DFT results

AgF<sub>6</sub>GaRb [C2, monoclinic] / PET-MAD-S 1.6 (machine-learned potential) (remark: without LO-TO splitting) / highest phonon wavenumber at q = 0 (without LO–TO splitting) 547 cm-1
InO<sub>4</sub>Os [P2<sub>1</sub>/c, monoclinic] / MACE-MPA-0 (machine-learned potential) / volume per atom 12.2 Å³/atom
FeOSe<sub>2</sub>Y [C2/m, monoclinic] / DFT (r2SCAN) (remark: doubtful) / volume per atom 17.5 Å³/atom
C<sub>3</sub>NbVW [I4mm, tetragonal], +1% uniaxial deformation along [100] / r²SCAN+SOC / near-Fermi-level density of states (DOS, window half-width ≈ 0.2 eV) 0.462 states/eV per atom / strain energy per atom 1.479 meV atom⁻¹ / σ<sub>uniaxial</sub> (tensile > 0) 4.642 GPa
Fe<sub>2</sub>NiPb [F-43m, cubic] / DFT (PBEsol) / volume per atom 13.8 Å³/atom
SZr<sub>2</sub> [P6<sub>3</sub>/mmc, hexagonal], +1.5% uniaxial deformation along [0001] / HSEsol / calculated bandgap energy 0.00 eV
Cl<sub>6</sub>KV [R-3, rhombohedral] / DFT (r2SCAN) / volume per atom 25.5 Å³/atom
AuNb [P2<sub>1</sub>/m, monoclinic] / HSE12+SOC / near-Fermi-level density of states (DOS, window half-width ≈ 0.2 eV) 0.571 states/eV per atom / mean Fermi velocity ⟨v<sub>F</sub>⟩ 5.472 10⁵ m/s